Simulation summary

formula  symmetry  system  experiment  functional  remark  calculated band gap Eg [eV]
BeS  P42/mnm  +1% uniaxial strain along [001]  unstrained BeS (F-43m): band gap = 5.5 eV  DD-r²SCANH  -  4.92
Li2BaSiO4  #121  -  -  DD-r²SCANH  -  8.23
Bi2S3  #167  +1.6% [0001] uniaxial strain  unstrained Bi2S3 (Pnma): band gap = 1.3 eV (direct)  HSE06 hybrid DFT  -  1.63
ordered CdSe0.5S0.5  #115  2/2 superlattice  -  HSE06 hybrid DFT  -  1.74
MgZn2In2O6  R3m  -1% biaxial strain in the (11-20) plane  -  HISS  -  3.39
SrGa4  #139  -  -  DFT-LDA  -  0.00
SrMnCuP2  #119  -  -  DFT (PBEsol)  not the ground state  0.00
Mg2AgInSe4  #8  -  -  optB88-vdW  -  0.16